When a Zr2NaAsTe2(11-20) slab (space group R-3m, no. 166) (film thickness 7.9 Å) is calculated with r²SCAN+SOC (remark: doubtful: it includes the strain energy of another functional's geometry), the surface energy is 0.78 J/m².
When a TaHfCN(11-20) slab (space group R-3m, no. 166) (film thickness 6.3 Å) is calculated with r2SCAN, the surface energy is 3.14 J/m².
When an Al6Ag(101) slab (space group I4/mmm, no. 139) (film thickness 8.6 Å) is calculated with MACE-MPA-0 (machine-learned potential), the surface energy is 0.86 J/m².
We ran r²SCAN+SOC on a SnCs2Cl4Br2(100) slab (space group I4/mmm, no. 139) (film thickness 7.5 Å) (remark: doubtful: it includes the strain energy of another functional's geometry) and found that its surface energy is 0.11 J/m².
We ran PBEsol+SOC on an orthorhombic InGdO3(001) slab (film thickness 8.3 Å) and found that its surface energy is 1.27 J/m².
When a Ga3Zn6Sr2(10-10) slab (space group P-62m, no. 189) (film thickness 20.0 Å) is calculated with HSE06 (remark: doubtful: it includes the strain energy of another functional's geometry), the surface energy is 0.69 J/m².
When the (100) surface of CaTl2I4 (space group C2/m) (13.0 Å film) is calculated with PBEsol (remark: doubtful: the cells may differ in a second way, such as a distortion that only some of them made, so their differences needn't come from the stated change), the surface energy is 0.04 J/m².
When the (100) surface of MgMo2Si2 (space group P4/mbm) (9.9 Å film) is calculated with HSE06 (remark: doubtful: it includes the strain energy of another functional's geometry), the surface energy is 2.83 J/m².
When an InNi2Co2Sb(11-20) slab (space group P-6m2, no. 187) (film thickness 8.5 Å) is calculated with SevenNet-0 (machine-learned potential) (remark: not the ground state), the surface energy is 0.82 J/m².
We ran HSE12s on the (100) surface of BaGa2Ge2 (space group I4/mmm) (17.8 Å film) (remark: doubtful: it includes the strain energy of another functional's geometry) and found that its surface energy is 0.49 J/m².
We ran PBEsol on the (11-20) surface of Mg4ZnSe5 (space group R3m) (8.3 Å film) and found that its surface energy is 0.46 J/m².
We ran HSE06 on a VScB4(11-20) slab (space group P6/mmm, no. 191) (film thickness 4.5 Å) (remark: doubtful: it includes the strain energy of another functional's geometry) and found that its surface energy is 3.56 J/m².
When a SnAuNiSb(11-20) slab (space group P3m1, no. 156) (film thickness 6.2 Å) is calculated with MACE-MPA-0 (machine-learned potential), the surface energy is 0.69 J/m².
When an Al3RuHf2(10-10) slab (space group P63/mmc, no. 194) (film thickness 4.5 Å) is calculated with PBEsol, the surface energy is 1.90 J/m².
When the (010) surface of CoPTe (space group Pca21) (17.4 Å film) is calculated with WC (remark: doubtful: it includes the strain energy of another functional's geometry), the surface energy is 0.85 J/m².
When an InRh3Mg2(100) slab (space group Cmmm, no. 65) (film thickness 11.0 Å) is calculated with r²SCAN+D3(BJ), the surface energy is 2.10 J/m².